Calculations on 2H-tungsten(IV) selenide ([11-20] axis strained uniaxially by +2%) with GFN1-xTB (tight binding) yield a lowest Γ-point phonon frequency excluding acoustic modes (imaginary reported as negative) of 22.10 cm^-1.

Calculations on cubic perovskite BZO (6 GPa) with PET-OMat-S (machine-learned potential) yield a lowest Γ-point phonon frequency excluding acoustic modes (imaginary reported as negative) of 119.5 cm^-1.

Calculations on inverse perovskite Ca3SnO with AM05 (remark: doubtful) yield a lowest Γ-point phonon frequency excluding acoustic modes (imaginary reported as negative) of 128.7 cm^-1.

Calculations on Li2NaSb (Fm-3m) (on the lattice of Li2NaBi) with DFT (PBEsol) yield a lowest Γ-point phonon frequency excluding acoustic modes (imaginary reported as negative) of 124.6 cm^-1.

With PET-MAD-S 1.6 (machine-learned potential), we obtain for cubic K2SnCl6 (Fm-3m) (+2.25% biaxial strain in the (001) plane) a lowest Γ-point phonon frequency excluding acoustic modes (imaginary reported as negative) of -41.01 cm^-1.

Calculations on the Al-Mo compound Al2Mo (#225) (fixed Al2Cu cell) with DFT (PBE) yield a lowest Γ-point phonon frequency excluding acoustic modes (imaginary reported as negative) of 314.9 cm^-1.

Calculations on Zr2Ta3C5 (zirconium tantalum carbide) (#166) with MACE-MPA-0 (machine-learned potential) yield a lowest Γ-point phonon frequency excluding acoustic modes (imaginary reported as negative) of 83.21 cm^-1.

With DFT (PBEsol), we obtain for TaW (Cmmm) (-4.5% uniaxial strain along [010]) a lowest Γ-point phonon frequency excluding acoustic modes (imaginary reported as negative) of 129.4 cm^-1.

With PBE+D3(BJ), we obtain for Ga2TeSe (P-3m1) (+3.6% biaxial strain in the (0001) plane) a lowest Γ-point phonon frequency excluding acoustic modes (imaginary reported as negative) of 12.79 cm^-1.

Calculations on ordered Si0.5Ge0.5 (#164) (+1.6% biaxial strain parallel to (11-20)) with Tersoff (force field) yield a lowest Γ-point phonon frequency excluding acoustic modes (imaginary reported as negative) of 142.8 cm^-1.

Calculations on ZrAl2 (zirconium dialuminide) (#70) with DFT (PBE) yield a lowest Γ-point phonon frequency excluding acoustic modes (imaginary reported as negative) of -73.18 cm^-1.

With PET-OMat-S (machine-learned potential), we obtain for Nb2W3C2N3 (Pm) a lowest Γ-point phonon frequency excluding acoustic modes (imaginary reported as negative) of 156.3 cm^-1.

Calculations on TiSiC2 (#156) (-1% biaxial strain parallel to (0001)) with DFT (PBE) yield a lowest Γ-point phonon frequency excluding acoustic modes (imaginary reported as negative) of 190.7 cm^-1.

With Stillinger-Weber (force field), we obtain for ordered Cd0.5Hg0.5S (#115) (+2.25% [110]/[001] shear strain) a lowest Γ-point phonon frequency excluding acoustic modes (imaginary reported as negative) of 102.4 cm^-1.

With PET-MAD-S 1.6 (machine-learned potential), we obtain for ZrCuSi2 (zirconium copper silicide) (#129) (-2% biaxial strain parallel to (001)) a lowest Γ-point phonon frequency excluding acoustic modes (imaginary reported as negative) of 146.6 cm^-1.

With MACE-MPA-0 (machine-learned potential), we obtain for ordered Ga0.875In0.125As (#6) a lowest Γ-point phonon frequency excluding acoustic modes (imaginary reported as negative) of 50.98 cm^-1.

With DFT (PBEsol), we obtain for ordered Ga0.5In0.5P0.5Sb0.5 (#160) ([0001] axis strained uniaxially by -0.8%) a lowest Γ-point phonon frequency excluding acoustic modes (imaginary reported as negative) of 45.06 cm^-1.

Calculations on InAuSb2 (indium gold antimonide) (#160) with PET-OMat-S (machine-learned potential) yield a lowest Γ-point phonon frequency excluding acoustic modes (imaginary reported as negative) of 26.79 cm^-1.

Calculations on ordered In0.5Ga0.5P0.5As0.5 (#156) (-0.8% biaxial strain parallel to (0001)) with DFT (PBEsol) yield a lowest Γ-point phonon frequency excluding acoustic modes (imaginary reported as negative) of 48.94 cm^-1.

With SevenNet-l3i5 (machine-learned potential), we obtain for CeNO4 (#141) a lowest Γ-point phonon frequency excluding acoustic modes (imaginary reported as negative) of 91.56 cm^-1.

With PET-MAD-S 1.6 (machine-learned potential), we obtain for elemental silicon-III (-1.5% biaxial strain parallel to (001)) a lowest Γ-point phonon frequency excluding acoustic modes (imaginary reported as negative) of 172.3 cm^-1.

With DFT (PBE), we obtain for ordered Ca0.5Sr0.5HfO3 (#25) a lowest Γ-point phonon frequency excluding acoustic modes (imaginary reported as negative) of 67.09 cm^-1.

With PET-OMat-S (machine-learned potential), we obtain for Cd3SSeTe (P3m1) a lowest Γ-point phonon frequency excluding acoustic modes (imaginary reported as negative) of 27.18 cm^-1.

With MACE-MPA-0 (machine-learned potential), we obtain for TaNb3CN3 (#160) a lowest Γ-point phonon frequency excluding acoustic modes (imaginary reported as negative) of 41.16 cm^-1.